{"formula": "Cd2Hg4Se3S3", "sg": "P1", "xc": "PBEsol", "alloy formation enthalpy from the Cc parent compounds CdHg2Se3 and CdHg2S3 [meV atom⁻¹]": 5.987}